Calculated properties

Within PBE0-D3(BJ)//ωB97X-D3(BJ), the gas-phase proton-transfer reaction PtClI(CO)₂ + HI → PtI₂(CO)₂ + HCl (remark: the same calculation in ωB97M-V missed its lab check on transition metals' reaction enthalpies) is found to have a Δ_rH(298 K) of -49.4 kJ mol⁻¹.

An O atom (bonded to 3 In and 1 Ga; 3.70 Å from the defect) at an O vacancy (charge 0; the missing O was bonded to 3 In and 1 Ga; nearest metals In at 1.6 Å, In at 2.0 Å, Ga at 2.4 Å, In at 2.4 Å and In at 3.7 Å) in amorphous indium gallium oxide with an atomic In:Ga ratio of 1:1 was studied in LAK on r²SCAN geometries (remark: such values missed their lab check; a learned potential made the glass; the sign means little, as η is near 1), where its NQCC C_Q for ¹⁷O equals 2.07 MHz.

V impurity in AlMo₃ (No. 223) (rich limits set by the pure elements or spontaneous vacancies, ignoring other compounds) was studied in r2SCAN (remark: this method missed its lab check; this route is in doubt), where its equilibrium activation energy for diffusion by the Mo vacancy mechanism, relative to its most stable site (Mo-rich limit) equals 6.68 eV and its activation energy for Mo-vacancy-mediated diffusion at equilibrium under Al-rich conditions, referenced to the most stable site equals 6.33 eV.

B–O bond cleavage in the borosilicate glass cluster model [BF₃-OSiH₃]⁻ by OH⁻ in aqueous solution (3 further explicit waters, etchant at 1 mol/L, direct path with no adduct) was studied in ωB97M-V/SMD//B3LYP-D4 (remark: this method missed its lab check; continuum solvation is poor at so high a charge), where its ΔE_el(separated reactants → reactant complex) equals -30.4 kJ mol⁻¹, its electronic energy of the transition state relative to the separated reactants (B-O forms, B-O breaks and H transfer) equals 137.5 kJ/mol and its relative electronic energy of the product complex (separated reactants set to zero) equals -59.9 kJ mol⁻¹.

The etch step (*Ge)(*GeF)(*Si)SiF + H(g) → (*Ge)(*GeF)SiHF + *Si• (H• breaking the Si-Si back bond) on Si0.5Ge0.5(100)-(2×1), with one F on each dimer atom (at a site with one Si that starts bonded to F at 1.59, Si at 2.35, Ge at 2.39 and Ge at 2.47 Å, whose 2.35 Å bond breaks, 1.22 nm² cell) was studied in rev-vdW-DF2//r²SCAN+rVV10 (remark: not checked against measurements; one random arrangement of the alloy), where its energy change on forming the product from the separated reactants equals -1.24 eV and its ΔE_r for the best of the sites examined (separated reactants to product) equals -1.33 eV.

Within r²SCAN+rVV10, layered hexagonal (held flat) GaN with Mg on 16.7% of the cation sites and Ge on 16.7% of the cation sites (stress-free, one quasi-random Ga32Mg8Ge8N48 cell) (remark: not checked against measurements) is found to have an energy referenced to the wurtzite polymorph of 407.7 meV per formula unit.

Within r2SCAN, Mn impurity in hafnium metal (Hf) (No. 194) (remark: this method missed its lab check on differences between solutes) is found to have an equilibrium activation energy for diffusion by the vacancy mechanism, relative to its most stable site of 3.53 eV.

The etch step (*O)2Si(OH)2 + HF(g) + H2O(g) → (*O)SiF(OH)2 + *OH + H2O(g) (HF breaking the Si-O back bond, with H2O as the proton's relay) on amorphous SiO₂ (4.1 OH/nm²) (at a site where one Si atom starts bonded to O at 1.60, O at 1.63, O at 1.64, O at 1.64 Å, 1.45 nm² cell) was studied in transition-state theory on ωB97M-V//r²SCAN+rVV10 (remark: r2SCAN+rVV10 missed its lab check on barriers; one patch of a glass that a learned potential made; one site of one small amorphous model; the surface is metastable, as it has a lower form), where its log10(k/s⁻¹) from the adsorbed state at 25 °C equals -3.0, its log10(k/s⁻¹) from the adsorbed state at 250 °C equals 3.1 and its log10(k/s⁻¹) from the adsorbed state at 600 °C equals 6.4.

Within G0W0@ωB97X-D3(BJ)//ωB97X-D3(BJ), gaseous V(SiH3)3 (name: tris(silyl)vanadium) (remark: not checked against measurements) is found to have an IE of occupied level 13, numbered from the top with degenerate levels merged of 12.9 eV, an IE of occupied level 14, numbered from the top with degenerate levels merged of 13.4 eV, an IE of occupied level 15, numbered from the top with degenerate levels merged of 16.4 eV, an IE of occupied level 16, numbered from the top with degenerate levels merged of 17.5 eV and an IE of occupied level 17, numbered from the top with degenerate levels merged of 18.2 eV.

Within RPBE on r²SCAN geometries, rhodium on the gold site in gold dialuminide (AuAl₂) (No. 225) (remark: not checked against measurements) is found to have a defect formation energy of dissolved Rh, chemical potentials fixed by bulk Rh and bulk Au of -1.03 eV.

Within HSE06, technetium on the titanium site in rutile titanium(IV) oxide (No. 136) (charge 0, spin 3/2, about D2h symmetry, nucleus: Ti with 6 O at 1.93 to 2.00 Å, 3.57 Å from the atom with the most spin, mean of 4 alike) (remark: hardly checked against measurements for such a metal) is found to have an isotropic HFCC of titanium-47 of -0.28 MHz and an axial component of the ⁴⁷Ti hyperfine tensor, (A∥ − a_iso)/2 of -0.17 MHz.

gaseous Ge(NCO)4 (name: tetrakis(isocyanato)germane) was studied in binary-encounter-Bethe (BEB) theory on G0W0 levels//ωB97X-D3(BJ) (remark: this method missed its lab check), where its peak value of the total electron ionisation cross-section Q_ion equals 19.9 Å².

Within r²SCAN + T-matrix and Boltzmann transport, a vacancy on the O sublattice of monoclinic zirconium(IV) oxide (fourfold O site, neutral, 1e20 defects/cm³, axes a < b < c) (remark: this method missed its lab check; the host's anharmonic force constants fit less well than usual; a lower structure may have been missed; this charge state may not be the stable one) is found to have a lattice thermal conductivity along the a axis at 300 K of 10.1 W/m-K, a κ_L along b at 300 K of 11.8 W/m-K and a κ_ph (⊥ ab, T = 300 K) of 8.98 W/m-K.

A Cl atom (in Cl2MoO; bonded to Mo, and to Cu of the surface; one of 2 alike) of the adsorbed product of the step MoO2Cl2 → MoOCl2* + O* on bare Cu(111) surface (coverage 1.14 per nm²) was studied in r²SCAN on r²SCAN+rVV10 geometries (remark: not fully relaxed in its magnetic state; the product may have lower forms), where its ground-state q_Bader(Cl) equals -0.53 e, its Cl Bader charge (core-hole state, incl. hole charge) equals -0.02 e and its Bader electrons gained by the adsorbate upon core-hole creation (overestimates the charge transfer) equals 0.72.

The etch step HF(g) → F (on 1 Al) + H (on 1 O), with the surface's O-Al and O-Al parted (HF splitting its H-F bond, starting over Al and O) on a-Al₂O₃ (7.2 F/nm²) (1.11 nm² cell) was studied in RPBE//r²SCAN+rVV10 (remark: not checked against measurements; one patch of a glass that a learned potential made; the surface is metastable, as it has a lower form), where its energy barrier from the adsorbed reactants to the transition state equals 0.49 eV, its TS energy relative to isolated reactants equals -0.13 eV and its reverse activation barrier equals 1.14 eV.

Cd on Ge's site in rutile GeO2 (P42/mnm) (charge -2) was studied in r2SCAN (remark: such values missed their lab check), where its O 1s BE(defective) − BE(pristine), initial state only, 4-atom mean for the lower-valued of 2 kinds of site at 2.1 Å from the defect centre equals -1.85 eV, its initial-state O 1s core-level binding energy shift relative to the pristine crystal, averaged over 2 atoms at 2.1 Å from the defect center (higher value of 2 inequivalent site types at that distance) equals -1.45 eV, its initial-state Ge 2p core-level binding-energy shift relative to the perfect crystal, averaged over 2 atoms 2.9 Å from the defect center equals -0.99 eV, its initial-state O 1s core-level binding-energy shift relative to the perfect crystal, averaged over 4 atoms 3.3 Å from the defect center equals -0.50 eV and its initial-state Ge 2p core-level binding-energy shift relative to the perfect crystal, averaged over 3 atoms 3.4 Å from the defect center equals -0.68 eV.

an extra Mg atom in amorphous SnO2 (charge +2, mean over cells) was studied in HSE06 on r²SCAN geometries (remark: not checked against measurements; a learned potential made the glass), where its energy barrier to migrate 10 Å from the most stable site equals 2.74 eV.

Within HSE06 on r²SCAN geometries, the nearest metal to an H on metal at an O vacancy holding two H (charge 0) in amorphous gallium zinc oxide with an atomic Ga:Zn ratio of 1:2 (remark: such values missed their lab check; a learned potential made the glass; some sites include a lasting rearrangement of the glass) is found to have a site-averaged magnitude of the ⁶⁷Zn NMR quadrupolar coupling C_Q (7 such Zn sites) of 26.2 MHz, a smallest magnitude of C_Q = e²qQ/h for ⁶⁷Zn among 7 sites where the species is Zn of 13.9 MHz, a 7-site maximum of the magnitude of C_Q = eQV_zz/h for Zn-67 where the atom in question is Zn of 54.7 MHz, a 1σ spread in the magnitude of C_Q(⁶⁷Zn) across 7 Zn sites of 13.6 MHz, a ⁷¹Ga nuclear quadrupole coupling constant C_Q (mean absolute value, 7 sites with Ga in that position) of 17.4 MHz and a lowest absolute value of e²qQ/h (C_Q) for ⁷¹Ga among 7 such sites occupied by gallium of 11.9 MHz.

Within PBEsol, hafnium diboride (HfB₂) (No. 191) (AlB2-type structure, in tension along [0001], other stresses relaxed) (remark: not checked against measurements) is found to have an ε_eng at peak tensile stress of 32.5 %.

Within r2SCAN, sodium on the strontium site in orthorhombic strontium bismuth tantalum oxide (No. 36) is found to have a number of unpaired electrons per defect of charge +1 of 0.0, a number of unpaired electrons per defect of charge 0 of 1 and a number of unpaired electrons per defect of charge -1 of 0.0.

Within TASK on r²SCAN geometries, Si₃Ge (P-4m2) doped with bismuth to 1.9×10²⁰ cm⁻³ (0.521% of the silicon sites) (ordered alloy, periodic array of neutral dopants, site beside 2 Si and 2 Ge, at the undoped r2SCAN lattice, site symmetry mm2, no spin-orbit coupling) (remark: the same calculation in HSE06 missed its lab check; another form is close in energy, and other methods may prefer it) is found to have a calculated E_g(charged) − E_g(neutral) for the undoped host with as many extra electrons in jellium of -0.008 eV.

Within rev-vdW-DF2, the reaction AlHF* → AlH* + F* on Al-terminated Ni2Al3(10-11) (remark: this method missed its lab check) is found to have an E_TS − E_IS, with the adsorbed reactant as initial state of 0.31 eV.

Within PBEsol, the O adatom on the (110) surface of ruthenium monoaluminide (RuAl) (No. 221) (unreconstructed, with the step along [1-11], on the vicinal (5 4 -1) surface with terraces 10.9 Å wide, one O per 10.3 Å of step, with O at the step, bonded to 1 Al of the step's edge, 1 Al of the terrace and 1 Ru of the step's edge) (remark: converged only to about 0.04 eV) is found to have a work function change relative to the clean surface of 0.15 eV.

Within r²SCAN+rVV10 on rev-vdW-DF2 geometries, an ordered monolayer of the phosphonic acid C12H27O3P (R-PO(OH)2 → RPO3H* + H*, R = dodecyl, H* on a surface anion) on adsorbate-free GaN(101̄0) (remark: this kind of calculation missed its lab check; at one density or more, protons moved, so the layer isn't quite the equation's product) is found to have a packing density with the lowest energy per molecule among 2.43, 3.04 and 4.06 of 3.04 molecules/nm².

Within r²SCAN+rVV10 with HSE06 band edges, erbium on the arsenic site in diarsenic triselenide (As₂Se₃) (No. 12) (on the 4i site with 6 Se neighbours at a mean 2.68 Å) (remark: the carriers may be the host's own; a further charge may be stable; this method missed its lab check) is found to have a stable dopant charge state q (the only one) of 0.00 e.

A Zn atom (bonded to 3 O; to 4 O without the defect; 2.47 Å from the defect) at an O vacancy (charge 0; the missing O was bonded to 1 Ga and 3 Zn; nearest metals Zn at 1.6 Å, Ga at 1.7 Å, Zn at 2.3 Å, Zn at 2.5 Å and In at 3.2 Å) in amorphous indium gallium zinc oxide with an atomic ratio of In:Ga:Zn = 3:2:1 was studied in HSE06 on r²SCAN geometries (remark: such values missed their lab check; a learned potential made the glass), where its ⁶⁷Zn C_Q equals 56.0 MHz.

Within PBEsol ΔSCF on r²SCAN+rVV10 geometries, a Si atom (bonded to 2 N and 2 C) of intact adsorbed SiMe2(NMe2)2 on amorphous HfO₂ surface at a coverage of 6.7 F atoms per nm² (coverage 0.84 per nm²) (remark: its lab check passed, but had no case like this; one small patch, and a learned potential made the glass; the surface is metastable, as it has a lower form) is found to have a Si 2p3/2 binding energy (referenced to the vacuum level of the adsorbate-free surface, calibrated to one measured line) of 107.39 eV.

Within LDA, zinc blende GaN with Be on 8.33% of the cation sites and Si on 8.33% of the cation sites (stress-free, one quasi-random Ga40Be4Si4N48 cell) (remark: not checked against measurements) is found to have a lattice parameter a of 4.388 Å.

the reaction (CH3)2NNH2* → CH3N(CH2)NH2* + H* on Ru(0001) precovered with 2.9 PF3 per nm² (1.02 nm² cell) was studied in RPBE//rev-vdW-DF2, where its E_TS − E_IS, with the adsorbed reactant as initial state equals 0.85 eV and its coverage-induced shift of the transition-state energy from its clean-surface value, both relative to the gas phase equals 0.05 eV.

An O atom (neighbours Zn at 1.95 Å (which has 4 O), Zn at 1.98 Å (4 O), In at 2.09 Å (5 O), In at 2.21 Å (5 O)) in amorphous indium zinc oxide with an atomic In:Zn ratio of 1:2 (defect-free, quenched sample 3, 1 eV broadening, energy scale calibrated to ZnO's measured peak) was studied in r²SCAN with a full core hole (remark: not checked against measurements; a learned potential made the glass), where its absolute height of the 1st of 4 peaks in the oxygen K-edge absorption spectrum equals 0.75 Mb, its cross section at the 2nd of 4 maxima in the O K-edge NEXAFS equals 0.84 Mb, its absolute height of the 3rd of 4 oxygen K-edge absorption peaks equals 0.84 Mb and its cross section at the 4th of 4 maxima in the O K-edge XANES equals 0.42 Mb.

Within r2SCAN, an unsupported 0.8-nm-thick nanosheet with (100) faces, made of copper dialuminide (CuAl₂) (No. 140) (8 atomic layers, both faces Al-terminated and cut 1.09 Å above the next Al layer, with 3.5 Cl atoms/nm² adsorbed in an ordered layer on the top face, 300 K, current along [001]) (remark: not checked against measurements) is found to have a width-normalised ballistic conductance for a chemical potential shift of -0.2 eV of 7.72 G₀/nm, a width-normalised ballistic conductance for a chemical potential shift of -0.1 eV of 7.34 G₀/nm, a width-normalised ballistic conductance for a chemical potential shift of +0.1 eV of 7.14 G₀/nm and a width-normalised ballistic conductance for a chemical potential shift of +0.2 eV of 6.75 G₀/nm.

Within ωB97X-D3(BJ), gaseous RhH(EtCp)(GeH3) (remark: a species has a lower isomer) is found to have an electric dipole moment of 3.58 D.